Calculated properties

gaseous RuCl(CO)4⁺, singlet, cation of: tetracarbonylchlororuthenium by ωB97X-D3(BJ) → θ_max(C–Ru–Cl) 163 deg